GaHf₂N in P6₃/mmc, no. 194 by PET-MAD-S 1.6 (machine-learned potential) -> lowest zone-center optical phonon frequency (negative if imaginary) 57.89 cm-1
Ta5Mo4Pt in P4/mmm by PBEsol -> lowest zone-center optical phonon frequency (negative if imaginary) 42.68 cm-1
PbSn2S2Se in Cmc21 by PBEsol -> lowest zone-center optical phonon frequency (negative if imaginary) 39.65 cm-1
TiBaS₄ in C2/c, no. 15 by PET-MAD-S 1.6 (machine-learned potential) -> lowest zone-center optical phonon frequency (negative if imaginary) 49.76 cm-1
Fe2AgAl3 in P4/mmm by MACE-MPA-0 (machine-learned potential) -> lowest zone-center optical phonon frequency (negative if imaginary) 77.24 cm-1
Y2SSeH2 in P-3m1 by PBEsol -> lowest zone-center optical phonon frequency (negative if imaginary) 129.8 cm-1
LaCu3P2 in C2/m by PBEsol -> lowest zone-center optical phonon frequency (negative if imaginary) 64.49 cm-1
MnBa₂B₂O₆ in C2/m, no. 12 by PET-OMat-S (machine-learned potential) (remark: not the ground state) -> lowest zone-center optical phonon frequency (negative if imaginary) 72.69 cm-1